Computed values

With HSE06, we obtain for iron replacing selenium in strontium selenite (SrSeO3) in Pnma (1 out of 8) an energy of substitution of 0.60 eV.
With r2SCAN+SOC, we obtain for molybdenum replacing niobium (site 1 of 4) in As3Nb4P3Ta2 in Cm (1 out of 12) (remark: doubtful: it includes the strain energy of another functional's geometry) an energy of substitution of 0.95 eV.
With r2SCAN+rVV10, we obtain for nitrogen replacing oxygen (4-fold site) in As2BaO8Ti in P-3 (1 out of 24) an energy of substitution of 5.33 eV.
With r2SCAN+D3(BJ)-ATM, we obtain for germanium replacing gallium in Cu3Ga2Y in P63/mmc (1 out of 12) an energy of substitution of -0.13 eV.
Calculations on gallium replacing mercury (site 2 of 2) in Hg3Te5Zn2 in C2 (1 out of 9) with MACE-MPA-0 (machine-learned potential) yield an energy of substitution of 0.05 eV.
Calculations on antimony replacing tungsten in Ba3O9W2 in R-3c (1 out of 4) with r2SCAN+rVV10 yield an energy of substitution of 6.03 eV.
With PBEsol, we obtain for zinc replacing mercury (next to 4 Te) in Hg4STe3 in P-4m2 (1 out of 16) an energy of substitution of -0.48 eV.
Calculations on chlorine replacing tellurium (site 4 of 4) in HfS2SnTe2 in P3m1 (1 out of 12) with SCAN+rVV10 (remark: doubtful: it includes the strain energy of another functional's geometry) yield an energy of substitution of -1.39 eV.
Calculations on Sn substituting for Ge in stannite Cu2CdGeSe4 in I-42m (1 in 8) with r2SCAN yield an energy of substitution of -0.21 eV.
With r2SCAN+rVV10, we obtain for titanium replacing tungsten in Ir6NbW in P-6m2 (1 out of 6) (remark: doubtful: it includes the strain energy of another functional's geometry) an energy of substitution of -1.80 eV.
Calculations on tin replacing palladium in 1T-palladium diselenide in P-3m1 (1 out of 9) with PET-OMat-S (machine-learned potential) (remark: doubtful: it includes the strain energy of another functional's geometry) yield an energy of substitution of 0.13 eV.
Calculations on Al substituting for Ta in TaB2 in P-3m1 (1 in 18) with mBEEF (remark: doubtful: it includes the strain energy of another functional's geometry) yield an energy of substitution of 1.75 eV.
Calculations on silver replacing molybdenum in molybdenum diphosphide (MoP2) in Cmc21 (1 out of 12) with PET-OMat-S (machine-learned potential) yield an energy of substitution of 3.54 eV.
Calculations on lead replacing aluminum (site 3 of 4) in Al4C6Hf2Zr in R3m (1 out of 16) with r2SCAN yield an energy of substitution of 3.80 eV.
With PET-OMAD-S (machine-learned potential), we obtain for ruthenium replacing silver in AgTi2 in I4/mmm (1 out of 9) an energy of substitution of -0.29 eV.
Calculations on indium replacing tin (site 2 of 2) in S10Sn3Zr2 in P-3m1 (1 out of 9) with SevenNet-0+D3(BJ) (machine-learned potential) yield an energy of substitution of 0.27 eV.
Calculations on lead replacing gallium in Ga2O7Si2 in P21/c (1 out of 8) with r2SCAN yield an energy of substitution of 3.63 eV.
With r2SCAN+SOC, we obtain for tin replacing antimony (site 3 of 3) in AgIr3La2Sb4 in C222 (1 out of 12) (remark: doubtful: it includes the strain energy of another functional's geometry) an energy of substitution of 0.29 eV.
With r2SCAN, we obtain for antimony replacing tungsten (next to 1 C and 5 N) in CN3NbW3 in Cm (1 out of 9) an energy of substitution of 4.18 eV.
Calculations on hafnium replacing scandium in B6Sc2Ti in P-31m (1 out of 12) with optB86b-vdW (remark: doubtful: it includes the strain energy of another functional's geometry) yield an energy of substitution of -0.57 eV.
Calculations on Zn substituting for Al (site 6 of 6) in CoCu3Al6 in P3m1 (1 in 18) with PBEsol yield an energy of substitution of 0.08 eV.
With SG4, we obtain for palladium replacing copper (site 3 of 3) in C3Cu2S3 in P-1 (1 out of 8) (remark: doubtful: it includes the strain energy of another functional's geometry) an energy of substitution of -0.04 eV.
With PET-OMat-S (machine-learned potential), we obtain for gallium replacing aluminum (3-fold site) in Al3Rh in P63/mmc (1 out of 24) an energy of substitution of 0.41 eV.
With SevenNet-l3i5+D3(BJ) (machine-learned potential), we obtain for Cl substituting for Te (next to 2 Cd and 2 Zn) in Cd2Zn2SeTe3 in P-4m2 (1 in 12) an energy of substitution of -0.56 eV.
With BEEF-vdW, we obtain for Zn substituting for Al (next to 2 Ir and 6 Rh) in IrRh5Al6 in C2/m (1 in 18) (remark: doubtful: it includes the strain energy of another functional's geometry) an energy of substitution of 0.91 eV.
With PBEsol, we obtain for Zn substituting for Li in LiMgH3 in R-3 (1 in 8) an energy of substitution of 2.76 eV.
Calculations on lead replacing indium in Br6InTl2Y in R3 (1 out of 4) with r2SCAN yield an energy of substitution of 0.78 eV.
Calculations on Mg substituting for In in Ti3In in Pm-3n (1 in 8) with PET-OMat-S (machine-learned potential) yield an energy of substitution of 1.38 eV.
Calculations on silicon replacing tellurium in stannite-type CdCu2GeTe4 (1 out of 16) with WC (remark: doubtful: it includes the strain energy of another functional's geometry) yield an energy of substitution of 1.37 eV.
With PBEsol+D3(BJ), we obtain for tin replacing aluminum (site 4 of 6) in Al3As2Sb in P1 (1 out of 12) (remark: doubtful: it includes the strain energy of another functional's geometry) an energy of substitution of 1.08 eV.
Calculations on phosphorus replacing oxygen (site 3 of 3) in magnesium selenate (MgSeO4) in Pnma (1 out of 32) with HSE06 yield an energy of substitution of 4.99 eV.
Calculations on aluminum replacing silicon (site 3 of 5) in Ge8Si5Sn3 in Pm (1 out of 10) with r2SCAN yield an energy of substitution of -0.11 eV.